trigonal ZnGeTe2 (space group P3m1) by rev-vdW-DF2 => bulk modulus 42 GPa
RbNiAsF6 (space group P3) by CHGNet 0.3.0 (machine-learned potential) (remark: doubtful) => bulk modulus 25 GPa
tetragonal La2Ni (space group I4/mcm) by PET-OMat-S (machine-learned potential) => bulk modulus 42 GPa
monoclinic Sn2NbTe6 (space group C2/m) by rVV10 => bulk modulus 35 GPa
VBrCl (space group P3m1) by LDA (remark: not the ground state) => bulk modulus 37 GPa
trigonal ordered Cd0.375Zn0.625S (space group P3m1) by PET-OMat-S (machine-learned potential) => bulk modulus 61 GPa
rhombohedral Ba2PdSe (space group R-3m) by GGA-PBEsol => bulk modulus 36 GPa
orthorhombic Mn3Ga2Al (space group Cmmm) by HSE (remark: doubtful) => bulk modulus 65 GPa
MgHg2STe2 (space group P3m1) by GGA-PBEsol => bulk modulus 43 GPa
orthorhombic BaPb3Se4 (space group Cmmm) by GGA-PBEsol => bulk modulus 50 GPa
tetragonal BaHgGa2Al (space group I-4m2) by GGA-PBEsol => bulk modulus 56 GPa
tetragonal Li2TlAlSe4 (space group I-4) by GGA-PBEsol => bulk modulus 34 GPa
MoPd3 (space group I4/mmm) by HSE => bulk modulus 235 GPa
trigonal SrSiSO6 (space group P312) by SevenNet-l3i5+D3(BJ) (machine-learned potential) => bulk modulus 136 GPa
TiNiCoAl (space group F-43m) by GGA-PBEsol => bulk modulus 190 GPa
Al5P2AsSb2 (space group R3m) by GGA-PBEsol => bulk modulus 67 GPa
tetragonal Ca2MgNBi (space group P4/mmm) by optPBE-vdW => bulk modulus 60 GPa
Sc2In3N5 (space group Imm2) by MACE-MPA-0 (machine-learned potential) => bulk modulus 115 GPa
trigonal MgTlO6Br (space group P312) by GGA-PBEsol => bulk modulus 118 GPa
orthorhombic ordered Rb0.5Na0.25K0.25H (space group Cmmm) by GGA-PBEsol => bulk modulus 14 GPa
Ga3Al3TeSe2S3 (space group P31m) by HSE06+D3(BJ) => bulk modulus 37 GPa
monoclinic ordered SrMgPdSn1.5Ge0.5 (space group C2) by PET-OMat-S (machine-learned potential) => bulk modulus 51 GPa
orthorhombic Y2Ir2Zn (space group Immm) by GGA-PBEsol => bulk modulus 133 GPa
ZrRuCu2 (space group P4/mmm) by GGA-PBEsol => bulk modulus 181 GPa